- hydroxylated (1̄11) surface of monoclinic ZrO₂ with 4.5 bridging OH groups per nm², surface O atom (bonded to 3 Zr, and to Hf of the adsorbate; 0.6 Å below the adsorbate-free surface's top heavy atom) beside intact adsorbed HfI4, θ = 0.75 nm⁻²: r²SCAN+rVV10 (remark: a bond of the surface opens) minimum O–Zr bond length 2.23 angstrom, d_max(O–Zr) 2.78 angstrom, O–Hf bond length to the adsorbate 2.06 angstrom